Computed values

Within r2SCAN on HSE06 geometries, the hafnium–sodium complex (Hf$_\text{Si}$–Na$_\text{i}$) in quartz (SiO$_2$) [P3$_2$21] (charge 0, spin 1/2, about C1 symmetry, nucleus: Hf with 4 O at 1.95 to 2.03 Å, part of the defect and with the most spin) (remark: this charge is never the stable one) is found to have a local spin population from Voronoi analysis of 0.556 electrons. An osmium-for-hafnium substitution (Os$_\text{Hf}$) in monoclinic HfO$_2$ (charge +2, spin 1, about C1 symmetry, nucleus: O with 1 Os at 1.93 Å and 2 Hf at 2.17 to 2.19 Å, 1.93 Å from the atom with the most spin) was studied in HSE06 hybrid DFT, where its Fermi contact hyperfine coupling a$_{iso}$ of ¹⁷O equals -6.76 MHz, its ¹⁷O dipolar hyperfine coupling T (A∥ = a$_{iso}$ + 2T) equals -11.0 MHz, its C$_Q$(¹⁷O) equals -6.08 MHz, its quadrupole asymmetry parameter equals 0.23, its local spin population from Voronoi analysis equals 0.180 electrons and its integrated s spin density inside the atomic PAW sphere equals 0.003 electrons. Mn on Ga's site next to Si on Ga's site in wurtzite GaN [P63mc] (charge +1, spin 2, about Cs symmetry, nucleus: Ga with 4 N at 1.94 to 1.96 Å, 3.16 Å from the atom with the most spin, mean of 2 alike) was studied in HSE06 hybrid DFT (remark: the isotropic part lacks core polarization), where its smallest-magnitude principal value of the ⁶⁹Ga hyperfine tensor equals 13.0 MHz, its gallium-69 hyperfine parameter along the principal axis of second-strongest coupling equals 13.8 MHz and its largest-magnitude principal value of the ⁶⁹Ga hyperfine tensor equals 16.2 MHz. Cl at the Σ17 (530)[001] symmetric tilt grain boundary in bcc W (one solute atom per 0.88 nm²) was studied in r2SCAN meta-GGA (remark: only its sign was checked against measurements), where its change in ideal work of separation per segregant atom, Rice-Wang thermodynamic model, segregant at its most favourable site on either fracture surface (negative if embrittling) equals -5.10 eV and its W$_{sep}$(segregated) − W$_{sep}$(clean), solute at the lowest-energy site on either fracture surface equals -0.93 J/m2. An H atom (of a hydroxyl; nearest O at 0.993 and 1.67 Å; its O has Ga at 1.88 Å (which has 4 O), Zn at 1.96 Å (4 O)) at interstitial H (charge +1; as a hydroxyl; nearest metals Zn at 2.4 Å, Ga at 2.4 Å, Zn at 2.5 Å, Zn at 2.7 Å and Ga at 2.9 Å) in amorphous Ga-Zn oxide (Ga:Zn = 1:2) was studied in HSE06 on r2SCAN geometries (remark: such values missed their lab check, which had only other elements; a learned potential made the glass), where its nuclear quadrupole coupling constant C_Q of ²H equals 0.207 MHz and its η (EFG) equals 0.11. An O atom (bonded to 2 In and 2 Zn; 3.66 Å from the defect) at an O vacancy with one H 2.9 Å away (charge -1; as H on metal; the missing O was bonded to 1 In and 3 Zn; the metals nearest to the vacant site are Zn at 1.5 Å, Zn at 1.6 Å, Zn at 1.9 Å, In at 2.7 Å and In at 2.9 Å) in amorphous In-Zn oxide (In:Zn = 1:2) was studied in r2SCAN meta-GGA (remark: not checked against measurements; a learned potential made the glass; metals trap two of the electrons, and in HSE06 such forms are almost never as stable as charge +1; without the cell's charged background, about 0.2 eV higher per unit of positive charge; with the core hole its sign may differ), where its initial-state contribution to the O 1s binding energy shift from the average over O atoms in the defect-free film equals 0.26 eV and its initial-state O 1s core-level shift (CLS) from the same atom's binding energy in the pristine structure equals 0.08 eV. A Cl atom (bonded to Si) of intact adsorbed SiHCl3 on bare Al(111) surface (0.91 nm⁻² coverage) was studied in PBEsol ΔSCF on r2SCAN+rVV10 geometries (remark: not checked against measurements; partly dissociated, with a bond stretched by over 18%; at best metastable, as a reacted form is lower; a charge-transfer final state, so the main line may lie higher), where its ΔBE(Cl 2p3/2) vs. Cl bonded to Si in SiHCl$_3$(g) (adsorbate-free surface work function Φ added) equals -3.30 eV. Within r2SCAN+rVV10 on rev-vdW-DF2 geometries, an ordered monolayer of the silanetriol C10H7F17O3Si (O-H* + R-Si(OH)3 → O-Si(OH)2R* + H2O, R = 1H,1H,2H,2H-perfluorodecyl) on 4H-SiC(0001) surface with 1 ML OH (one per outermost Si atom) (surface density 3.05 molecules per nm², 1 in each cell) (remark: not checked against measurements; on the hexagonally stacked one of this polytype's two terraces; the silanes aren't cross-linked; the reference surface relaxed to a lower form) is found to have a reaction energy per molecule relative to the uncoated surface and gas-phase molecules (negative = favorable) of -1.33 eV. The chlorine interstitial (Cl$_\text{i}$) in Mo$_3$Si [Pm$\bar{3}$n] (in equilibrium with HCl and H$_2$ at 1 bar each, compound phases excluded) was studied in PBEsol on rescaled r2SCAN geometries (remark: not checked against measurements), where its common logarithm of the equilibrium Cl-to-host atom ratio in solid solution at 100 °C equals -114.7, its common logarithm of the equilibrium Cl-to-host atom ratio in solid solution at 400 °C equals -65.8 and its common logarithm of the equilibrium Cl-to-host atom ratio in solid solution at 800 °C equals -43.0. Within HISS, an O vacancy occupied by a single H atom in amorphous In$_2$O$_3$, 150-atom cells (remark: a learned potential made the glass; not checked against measurements) is found to have a SD over sites of the vacancy-filling reaction energy per H atom, H$_2$ gas as source, charge 0 before and +1 after filling, E$_F$ = E$_{CBM}$ of 0.53 eV and a SD over sites of the vacancy-filling reaction energy per H atom, H$_2$ gas as source, charge +2 before and +1 after filling, E$_F$ = E$_{CBM}$ of 0.34 eV. the fifth transition state in the aqueous cleavage of the Ge-N bond of GeF3-NH2 (a cluster model of the oxidised surface of a nitride of Ge) by F⁻ (3 further explicit waters, etchant at 1 mol/L, associative path; at this point: Ge-N breaks) was studied in B3LYP-D4/C-PCM, where its interatomic distance r(Ge-N) for the bond to the departing group equals 2.964 Å and its magnitude of the unstable-mode frequency equals 155 cm⁻¹. The removal of one surface atom as InBr3(g) on bare InP(110) following bromine adsorption, 2.7 × 10¹⁴ cm⁻² Br added (1.47 nm^2 surface supercell) was studied in RPBE//r2SCAN+rVV10 (remark: not checked against measurements; a rebuilt layer, which a real surface needn't reach; an upper bound), where its E$_{removal}$ (easiest site found, any ligands from the surface) equals 3.08 eV. Within HSE06 on r2SCAN geometries, the recoil ejection of H from the surface of HF/Si(100) at a coverage of 6.8 HF per nm² (starting from the clean p(2×2) buckled-dimer surface) (H atom 1.88 Å below the topmost atom, with 1 H-Si bond to the surface, recoil along the outward surface normal, 1.18 nm² cell, 0 K) (remark: the same calculation in r2SCAN missed its lab check on differences between elements' cohesive energies) is found to have a rigid dissociation energy for loss of neutral H (no atoms relaxed) of 3.50 eV. the protonolysis reaction Ti(CH$_3$)Cl$_3$(g) + HI(g) → Ti(CH$_3$)Cl$_2$I(g) + HCl(g) was studied in CCSD(T)//ωB97X-D3(BJ) (remark: the same calculation in ωB97M-V missed its lab check on activation energies; its basis overbinds saddles with such heavy atoms, so the barrier is probably too low), where its ΔH‡ (298 K, singlet path, vs. separated reactants) equals 53.7 kJ/mol. Within r2SCAN + T-matrix and Boltzmann transport, a cobalt-for-zinc substitution (Co$_\text{Zn}$) in wurtzite ZnO (charge state +1, 4 unpaired electrons, free-carrier scattering neglected, defect concentration 1 × 10²⁰ cm⁻³) (remark: this method missed its lab check on dopants that give free carriers; the defect's scattering is probably a little low; leaves out scattering by the defect's spin or reorientation; the change in the bonds probably reaches beyond the atoms calculated) is found to have an average phonon-defect scattering rate at 1.5 THz due to force-constant changes only of 0.42 ns⁻¹, an average phonon-defect scattering rate at 2 THz due to force-constant changes only of 1.3 ns⁻¹, an average phonon-defect scattering rate at 3 THz due to force-constant changes only of 20 ns⁻¹ and an average phonon-defect scattering rate at 4 THz due to force-constant changes only of 21 ns⁻¹. A Ge atom (bonded to 2 Si at 2.41 to 2.53 Å and 1 Ge at 2.45 Å; 2.1 Å from the defect's centre; 6.3 Å into the Si0.5Ge0.5 from the interface) at a Ge vacancy (charge 0; 7.8 Å into the Si0.5Ge0.5 from the interface) in a stack of pseudomorphic Si0.5Ge0.5 on Si(001) was studied in HSE06 ΔSCF (remark: atoms' shifts narrowly missed their lab check; one small model of the interface), where its E$_B$(Ge 2p) − ⟨E$_B$⟩(Ge 2p inside defect-free Si$_{0.5}$Ge$_{0.5}$) equals -0.11 eV.